SevenNet-0 (machine-learned potential) predicts that Ta₂NbN₃ (Cm, no. 8) ((001) plane strained biaxially by +1%) has a volume of 11.1 Å³ per atom.

HSE06 predicts that Sr₃Mn₂O₈ (R3̄m, no. 166) (at the lattice parameters of Ba₃Mn₂O₈) has a largest spin moment on one atom of 1.829 μB.

PBE gives TiMo3 (Fm-3m) a density of states within about 0.4 eV of the Fermi level of 0.805 states/eV per atom and a highest zone-centre vibration of the computed cell of 298.0 cm⁻¹.

PBE0 predicts that ordered Sc₀.₅Al₀.₅BN₂ (Pm, no. 6) has a calculated band gap of 4.04 eV.

PBE+rVV10L predicts that PbZrO3 (Pm-3m) (on the lattice of PbTiO3) has a lowest optical phonon at the zone centre (negative if imaginary) of -192.4 cm⁻¹.

rSCAN predicts that PtVSi (P6₃/mmc, no. 194) ((0001) plane strained biaxially by -0.75%) has a magnetic moment of 0.76 μB per atom.

PBE predicts that LiCo₃O₄ (Cmmm, no. 65) (at p = 20 GPa) has a lattice constant a of 5.541 Å, a lattice constant b of 7.990 Å, a lattice constant c of 2.852 Å, a density of 6.516 g/cm³, a mean distance to the nearest neighbour of 1.947 Å and a mean distance from the Co site to its 6 nearest neighbours of 1.968 Å.

r2SCAN predicts that HgCl (I4/mmm) (+2% biaxial strain in the (100) plane) has an electron effective mass of 0.76 electron masses.

rSCAN predicts that Li₅TaO₅ (C2/m, no. 12) (uniaxial [100] strain of -0.8%) has an electron effective mass of 0.96 electron masses.

PET-OMat-S (machine-learned potential) gives WP (F4̄3m, no. 216) (at p = 10 GPa) an enthalpy relative to the WC type structure of 1296 meV/atom.

PBE gives Ag₃Ge (Pm3̄m, no. 221) a volume of 17.9 Å³ per atom.

PET-OMAD-S (machine-learned potential) predicts that WHf2SiO8 (Pm) has a volume of 10.9 Å³ per atom.

PBE predicts that AgAuPb4 (I422) has a density of states within about 0.2 eV of the Fermi level of 0.386 states/eV per atom.

r2SCAN predicts that BaHgAsF (P4/nmm) has a volume of 23.4 Å³ per atom.

SevenNet-l3i5+D3(BJ) (machine-learned potential) predicts that ScAgSe₂ (R3m, no. 160) has a formation energy of -1.09 eV per atom.

PBE predicts that SrHfO3 (Imma) (-3% biaxial strain in the (001) plane) has a volume of 13.5 Å³ per atom.

PBE0@PBE predicts that AlB₃N₄ (Imm2, no. 44) (at p = 2 GPa) has a calculated smallest direct gap of 4.706 eV.

PBE+D3(BJ) gives TiMoSe₂Te₂ (P6̄m2, no. 187) ((0001) plane strained biaxially by +1.6%) a density of states within about 0.2 eV of the Fermi level of 0.415 states/eV per atom, an energy relative to the unstrained cell of 3.766 meV/atom and a mean in-plane stress, positive in tension of 2.023 GPa.

PBE gives Ge₂N₂O (Imm2, no. 44) a density of 4.404 g/cm³, a mean distance to the nearest neighbour of 1.808 Å, a lattice constant a of 3.101 Å, a lattice constant b of 9.329 Å, a lattice constant c of 4.933 Å and a shortest distance from Ge to another atom of 1.782 Å.

r2SCAN gives MnPS₃ (C2/m, no. 12) ((001) plane strained biaxially by +1%) a magnetic moment of 0.00 μB per atom.

PBEsol predicts that ordered Si₀.₅Sn₀.₅ (Fmmm, no. 69) ((010) plane strained biaxially by -2.4%) has a volume of 27.5 Å³ per atom.

Tersoff (force field) predicts that ordered Si₀.₅Ge₀.₅ (I4̄m2, no. 119) has an elastic constant C44 of 68.22 GPa.

PBEsol gives HfMoN₂ (P3m1, no. 156) a volume of 10.7 Å³ per atom.

rSCAN gives rock salt ZrC ((110) plane strained biaxially by +2.4%) a density of states within about 0.2 eV of the Fermi level of 0.136 states/eV per atom.

PBEsol gives Ca₂In₂O₅ (Pmm2, no. 25) a lowest optical phonon at the zone centre (negative if imaginary) of 78.34 cm⁻¹.

MACE-MPA-0 (machine-learned potential) gives CoCdB2 (Amm2) a lowest optical phonon at the zone centre (negative if imaginary) of 33.60 cm⁻¹.

PBE predicts that ordered Ge₁.₅Si₁.₅N₄ (P6̄, no. 174) (ε_biax = +1.5% in the (0001) plane, all other strains zero) (remark: doubtful) has a hole mass (harmonic mean over directions) of 2.949 m_e.

PBEsol predicts that MnNbC₂ (Amm2, no. 38) has a density of 7.791 g/cm³, a mean distance to the nearest neighbour of 1.858 Å, a lattice constant a of 2.647 Å, a lattice constant b of 3.714 Å, a lattice constant c of 7.454 Å and a mean distance from the Nb site to its 15 nearest neighbours of 2.526 Å.

LAK predicts that TiMo2S3Se3 (P3m1) has a density of states within about 0.2 eV of the Fermi level of 0.120 states/eV per atom.

PBEsol predicts that Co₃NiSi₈ (Cmmm, no. 65) (uniaxial [010] strain of +2%) has a volume of 12.6 Å³ per atom.

revTPSS gives CuHgSBr (Pmma) (+2% biaxial strain in the (100) plane) a calculated smallest direct gap of 0.632 eV.

PET-OMat-S (machine-learned potential) gives Au2GeS3 (Imm2) an energy relative to the Cc structure of 44.55 meV/atom.